[r²SCAN] In3PdK3O8 (space group R-3m, no. 166): nearest neighbours (Pd–O) = 2.05 Å, nearest neighbours (In–O) = 2.18 Å, nearest neighbours (K–O) = 2.71 Å
[r²SCAN] Ca2TlNaO4 (space group Imma, no. 74): nearest neighbours (Tl–O) = 2.21 Å, nearest neighbours (Ca–O) = 2.30 Å, nearest neighbours (Na–O) = 2.32 Å
[r²SCAN] W3V4 (space group I4/mmm, no. 139): states at Fermi level with spin-orbit coupling = 1.05 per eV per atom, cohesive energy with spin-orbit coupling = 5.95 eV/atom
[r²SCAN] Al3Ca2Si4 (space group Cmc21, no. 36): states at the Fermi level = 0.34 per eV per atom
[r²SCAN] LaYRh (space group P21/c): field gradient Vzz (La) = 4.30 ×10²¹ V/m², field gradient's asymmetry (La) = 0.20, quadrupole coupling size (La) = 21.4 MHz, highest NQR line (La) = 4.57 MHz, field gradient Vzz (Y) = 9.35 ×10²¹ V/m², field gradient's asymmetry (Y) = 0.87
[r2SCAN+rVV10] C2H8N2O3 (space group Pna21, no. 33): nearest neighbours (H–N) = 1.03 Å, nearest neighbours (C–H) = 1.09 Å, nearest neighbours (O–N) = 1.25 Å
[r²SCAN] AlGa2Sr6 (space group Immm, no. 71): nearest neighbours (Ga–Ga) = 2.49 Å, nearest neighbours (Sr–Ga) = 3.27 Å, nearest neighbours (Sr–Al) = 3.51 Å
[r²SCAN] IrNi3Sr2Ge4 (space group P-4m2, no. 115): field gradient Vzz (Sr) = -0.64 ×10²¹ V/m², field gradient's asymmetry (Sr) = 0.03, quadrupole coupling size (Sr) = 4.72 MHz, highest NQR line (Sr) = 0.786 MHz
[r²SCAN] SrCaAgIn (space group F-43m): elastic constant (C11) = 44.4 GPa, elastic constant (C12) = 30.3 GPa, elastic constant (C44) = 24.2 GPa
[r2SCAN+rVV10] Al2PuK2Sb4 (space group C2/m, no. 12): distance to the next valence band of its spin = 0.06 eV
[r²SCAN] TlSr2Si2 (space group Cmmm, no. 65): states at the Fermi level = 0.40 per eV per atom
[r²SCAN] TcSr3O6 (space group P21/c, no. 14): site moments (Tc) = 0.54 μB
[r2SCAN+rVV10] AlIn2BiS6 (space group C2/c, no. 15): energy above hull = 86 meV/atom, cohesive energy = 3.74 eV/atom, density = 4.37 g/cm³, formation energy with spin-orbit coupling = -0.699 eV/atom
[r²SCAN] Co9EuSi2 (space group I41/amd, no. 141): volume = 12.4 Å³ per atom
[r²SCAN] Cu2TiMg (space group Fm-3m, no. 225): permittivity at 633 nm (ε1) = -3.1, permittivity at 633 nm (ε2) = 14
[r²SCAN] ErCuIn (space group P-62m): colour CIELAB (L*) = 78, colour CIELAB (a*) = -1, colour CIELAB (b*) = 4, colour CIELAB (C*) = 4